DFT results

1. ZnInGaO4 (indium gallium zinc oxide) (space group R3m, #160), oxygen monovacancy (V_O), BTE-RTA, 300 K, ordered crystal model, O site in a 1 Ga/3 In coordination shell, defect charge q = +2, N_def = 1×10^20 cm^-3, phonon-electron scattering omitted: r2SCAN + T-matrix and Boltzmann transport (remark: this method missed its lab check on dopants that give free carriers; the defect's scattering is probably a little low; the real, disordered material conducts heat much less well; a lower structure may have been missed; this charge state may not be the stable one) cutoff phonon mean free path for 50% accumulation of κ_lat 210 nm
2. Si-O bond-breaking step in wet etching of Sn silicate by aqueous OH⁻ (cluster model SiF3-OSn(OH)3), associative pathway, 3 additional explicit waters, etchant concentration 1 mol/L: LC-ωPBE-D3(BJ)/SMD//B3LYP-D4 (remark: this method missed its lab check; includes the metal's uptake of water; the metal may hold too few waters; forms with a further bridge, which can be much lower, were left out) ΔG(separated reactants → reactant complex) at 25 °C -96.4 kJ mol⁻¹, ΔG‡(TS1) vs. separated reactants (Si–O formation + H transfer, 25 °C) -81.1 kJ mol⁻¹, free-energy difference at 25 °C (first intermediate, an adduct, minus separated reactants) -97.5 kJ mol⁻¹, free energy of the second transition state (2 hydrogen transfers) with respect to the isolated reactants at 25 °C -73.3 kJ mol⁻¹, ΔG(separated reactants → adduct Int2) at 25 °C -93.2 kJ mol⁻¹, Gibbs energy ΔG of transition state 3 (silicon–oxygen bond formation) at 25 °C with respect to the reactants at infinite separation -76.8 kJ mol⁻¹
3. reaction SiH3CH3* → SiH2CH3* + H* on Si-terminated tetragonal MoSi2(112) precovered with 4.0 PF3 per nm², periodic surface cell of 1.24 square nanometres: harmonic transition-state theory on r2SCAN+rVV10//rev-vdW-DF2 (remark: the same calculation in rev-vdW-DF2 missed its lab check on clean surfaces' barriers; the surface itself rearranges; the layer rearranges into a lower form than its reference; the layer has a lower arrangement that the search missed; counts from the reactant's rearranged layer; the top may be too high, as its layer is in a higher form than the reactant's; the search may have missed a lower arrangement of the layer; only an estimate, as no saddle converged) log10 of the rate constant of the forward reaction in s⁻¹ at 200 °C 3.2, log10 of the rate constant of the forward reaction in s⁻¹ at 300 °C 4.8, log10 of the rate constant of the forward reaction in s⁻¹ at 400 °C 5.9
4. 3C-SiC (space group F-43m), P on Si's site next to a vacancy of Si, 3C polytype, charge -1, Cs symmetry, local vibrational mode: the 3rd highest of 3, mostly of atoms other than the defect's P, in a phonon gap: r2SCAN kinetic energy distribution (KED) fraction for one carbon atom 1.85 Å from the defect's phosphorus 0.58, fraction of the mode's kinetic energy localized on the defect's P atom 0.07
5. CdTe (cadmium telluride) (space group F-43m, #216), sheared along [-1-12] on (111), cell otherwise free to relax: PBEsol true shear stress at a shear strain of 21% 2.76 GPa, true shear stress at a shear strain of 24.5% 3.24 GPa
6. amorphous In-Ga-Zn-O (In:Ga:Zn = 1:3:6), O atom (bonded to 1 In, 1 Ga and 1 Zn; to 1 In, 1 Ga and 2 Zn without the defect; 2.67 Å from the defect) at an O vacancy holding one H (charge -1; as H on metal; the missing O was bonded to 1 In, 1 Ga and 2 Zn; nearest metals Zn at 1.6 Å, Zn at 1.8 Å, Ga at 2.2 Å, In at 2.3 Å and Zn at 2.6 Å): HSE06 on r2SCAN geometries (remark: such values missed their lab check; a learned potential made the glass; it may ionize in a larger cell; metals trap two of the electrons, and in HSE06 such forms are almost never as stable as charge +1) ¹⁷O QCC (C_Q) -5.67 MHz
7. amorphous In-Ga-Zn-O (In:Ga:Zn = 10:1:1), O atom (bonded to 3 In and 1 Zn; 3.35 Å from the defect) at an O vacancy (charge +2; the missing O was bonded to 4 In; nearest metals In at 2.0 Å, In at 2.2 Å, In at 2.3 Å, In at 2.3 Å and Ga at 3.4 Å): LAK on r2SCAN geometries (remark: such values missed their lab check; a learned potential made the glass) ¹⁷O QCC (C_Q) -1.53 MHz
8. chlorine substituting for oxygen in amorphous indium gallium zinc oxide (In:Ga:Zn = 2:1:1), O site, originally CN = 4 with r(Zn–O) = 1.99, 2.02 Å and r(In–O) = 2.15, 2.17 Å: HISS (remark: a learned potential made the glass; not checked against measurements; one site in one model) Fermi level, counted upwards from the conduction band minimum, at which the ion takes two electrons and parts into a neutral O vacancy and a distant ion (charge +1) 0.00 eV
9. hexagonal La2O3(0001) hydroxylated to 10.0 OH groups/nm², O atom (in C2H3O2; bonded to C, and to La of the surface; accepting an H bond from O) of the adsorbed product of the step OH* + AcOH → OAc* + H2O, areal coverage of 0.83 per square nanometer: PBEsol ΔSCF on r2SCAN+rVV10 geometries (remark: its lab check passed, but had no case like this; one of several forms of this termination; the surface is metastable, as it has a lower form; the substrate's O line converged slowly; the product may have lower forms; a little less sure, as it converged slowly) O 1s binding energy shift relative to the substrate peak 3.41 eV
10. amorphous indium-zinc oxide (2:1 In:Zn), In atom (bonded to 6 O; 3.83 Å from the defect) at an O vacancy (charge +2; the missing O was bonded to 1 In and 3 Zn; nearest metals Zn at 1.9 Å, Zn at 2.3 Å, Zn at 2.4 Å, In at 2.5 Å and In at 3.3 Å): HSE06 on r2SCAN geometries (remark: such values missed their lab check, which had only other elements; a learned potential made the glass; the sign means little, as η is near 1) quadrupole coupling constant C_Q of ¹¹⁵In -308 MHz
11. F-43m phase of ZnSe with As-for-Se substitution at 6.25% of the Se positions (doping level 1.4×10²¹ cm⁻³), periodic charge-neutral doping, pristine r2SCAN lattice constants, SOC not included: LAK on r2SCAN geometries (remark: not checked against measurements) doping-induced shift of the lowest VBM-derived level -0.454 eV, spectral weight of the lowest VBM-derived level 19 %, doping-induced shift of the second-lowest VBM-derived level 0.307 eV, spectral weight of the second-lowest sublevel of the split valence band edge 79 %
12. SiO2/Si(001) (model 4), added F atom (bonded to 1 Si at 1.57 Å; 1.9 Å into the amorphous SiO2 from the interface) at a Si dangling bond (backed by three O) with added F (charge 0; 2.6 Å into the amorphous SiO2 from the interface) in a stack: r2SCAN ΔSCF on HSE06 geometries (remark: atoms' shifts narrowly missed their lab check; one small model of the interface) Si-VBM-referenced F 1s binding energy Eb with single-line calibration to experiment 686.39 eV
13. amorphous In-Ga-Zn-O (In:Ga:Zn = 3:1:1), 14 Zn atoms, sample 8, generated by quenching, no defect introduced: HSE06 on r2SCAN geometries (remark: such values missed their lab check; a learned potential made the glass) avg. ⁶⁷Zn QCC magnitude (C_Q, all sites) 22.8 MHz, mean absolute ⁶⁷Zn C_Q of the 9 ZnO4 sites 23.3 MHz, mean absolute ⁶⁷Zn C_Q of the 3 ZnO5 sites 14.4 MHz
14. F-doped (21-31) twin boundary in hcp Ru, substituted for Ru, areal solute concentration 3.21 atoms/nm²: PBEsol + Landauer transport (remark: the same calculation in r2SCAN missed its lab check on pure metals' clean boundaries; the solute changed the boundary's structure; may not be converged) ΔRA relative to the clean boundary 0.125 fΩ m², Sharvin-corrected specific resistance 0.892 fΩ m², mean electron reflectance 57.3 %, Landauer conductance per unit cross-sectional area 0.6428 ×10¹⁵ S/m²
15. LaCl3 (bulk) (space group P63/m), etch reaction LaCl3(s) + N2H4(g) → LaCl3(N2H4)(g): ωB97M-V//r2SCAN+rVV10 (remark: only r2SCAN+rVV10 has a lab check's verdict) ΔE_overall per atom removed 2.49 eV
16. the reaction Mo((CH3)3CN)2(N(CH3)2)2* → Mo((CH3)3CN)2(CH3NCH2)(N(CH3)2)* + H* on Mo(321) precovered with 1.8 (CH3)3CN per nm², 1.67 nm² cell: RPBE//rev-vdW-DF2 (remark: the clean surface's value is doubtful) change in apparent activation energy relative to the clean surface, both measured from the gas phase 2.25 eV
17. zinc-blende Si0.5Ge0.5, vacancy-P pair (V_Si–P_Si), atomically ordered alloy, net magnetization 1 μB/cell (q = 0), 2 μB/cell (q = -1): HISS (remark: the spin is unsure; the same atoms are lower as another defect; such values missed their lab check) free-to-bound emission linewidth at 0 K (electron capture in charge state 0) 0.10 eV, emission linewidth at 0 K for hole capture by the -1 charge state 0.10 eV
18. monoclinic zirconia (space group P2_1/c, #14), Si-C pair (Si_Zr–C_O), charge -1, spin 1/2, on the O site with 4 Zr at a mean 2.21 Å, about C1 symmetry, nucleus: Zr with 6 O at 2.03 to 2.35 Å and 1 C at 2.35 Å, 2.35 Å from the atom with the most spin: HSE06 (remark: this charge is never the stable one; the isotropic part is numerically unsure by about 3 MHz; the isotropic part lacks core polarization) A(⁹¹Zr) principal value (smallest in magnitude) -5.86 MHz, intermediate-magnitude principal value of the ⁹¹Zr hyperfine tensor -7.73 MHz, zirconium-91 principal hyperfine coupling (largest in magnitude) -17.4 MHz
19. amorphous In-Ga-Zn-O (In:Ga:Zn = 1:1:2), In atom (bonded to 5 O; to 6 O without the defect; 3.72 Å from the defect) at interstitial H (charge -1; as H on metal; nearest metals Zn at 1.6 Å, In at 1.9 Å, Ga at 2.5 Å, Ga at 3.0 Å and Ga at 3.4 Å): r2SCAN (remark: not checked against measurements; a learned potential made the glass; usually not the lowest form at this charge; includes a lasting rearrangement of the glass; without the cell's charged background, about 0.2 eV higher per unit of positive charge; with the core hole its sign may differ) initial-state In 1s core-level shift (CLS) from the mean In binding energy in the defect-free film 0.32 eV, In 1s binding energy shift in the initial-state approximation, relative to the same atom without the defect -0.16 eV
20. Si (silicon), S–vacancy pair (V_Si–S_Si), most stable geometry for each charge state: DD-r2SCAN (remark: the spin is unsure) V_rel (q = 0) -22.1 Å3, lowest (most negative or least positive) strain derivative of the formation energy among defect orientations, (001) biaxial tension, q = 0 77 meV/%, maximum dE_f/dε over defect orientations for biaxial tensile strain in the (001) plane, charge state 0 220 meV/%, rate of change of the formation energy with uniaxial-stress tensile strain along [110], q = 0, lowest value over orientations 4 meV/%, strain derivative of the defect formation energy for uniaxial stress along [110] (tensile strain positive), charge state 0, maximum over defect orientations 202 meV/%
21. amorphous In-Ga-Zn oxide (In:Ga:Zn = 3:2:1), In atom (bonded to 5 O; 3.46 Å from the defect) at an O vacancy holding one H (charge +1; as H on metal; the missing O was bonded to 1 In, 1 Ga and 2 Zn; nearest metals In at 2.0 Å, Zn at 2.1 Å, Zn at 2.3 Å, Ga at 2.5 Å and In at 3.6 Å): r2SCAN (remark: not checked against measurements; a learned potential made the glass; includes a lasting rearrangement of the glass; without the cell's charged background, about 0.2 eV higher per unit of positive charge; with the core hole its sign may differ) initial-state In 1s core-level shift (CLS) from the mean In binding energy in the defect-free film -0.06 eV, In 1s binding energy shift in the initial-state approximation, relative to the same atom without the defect 0.05 eV
22. CH3 on Al/Sc-terminated Al3Sc(111) with 8.6 preadsorbed Br atoms/nm², periodic surface cell of 1.16 square nanometres: RPBE//rev-vdW-DF2 (remark: the same calculation in rev-vdW-DF2 missed its lab check on clean surfaces) Ead (negative = bound) -0.34 eV, shift in adsorption energy vs. the clean surface (positive if weaker) 1.32 eV
23. rutile-type GeO2(110) bearing 5.6 terminal F/nm² and 5.6 bridging F/nm² after fluorination, etch step *GeF2 + *O + HF(g) + HF(g) → *GeF2-F + *O-H + HF(g) (HF splitting its H-F bond over GeF2 and O, with a second HF as the proton's relay), one Ge whose initial neighbour distances are O 1.84, O 1.84, O 1.86, O 1.86, F 1.92, F 1.92 Å, in a 1.07 nm² cell: r2SCAN+rVV10 (remark: sensitive to the slab's thickness) ΔZPE‡ (relative to the adsorbed state) -0.06 eV, ΔE_ZPE of the transition state vs. separated reactants 0.09 eV, zero-point vibrational energy (ZPVE) correction to the coadsorption energy of the two unreacted molecules 0.15 eV
24. Si dangling bond back-bonded to two Si and one O near the HfO2/Si(001) interface, 0.4 Å into the Si from interface 1, the upper (001) face of Si against HfO2, total charge 0, reaction: Si-H + H2O → Si-OH + H2: r2SCAN + harmonic transition-state theory (remark: one path at one site in one model; more than one step, with one saddle converged; only H's modes are counted, with one too many at the saddle; no tunnelling; not checked against measurements) reverse H/D kinetic isotope effect at 125 °C 1.5, reverse H/D kinetic isotope effect at 400 °C 1.5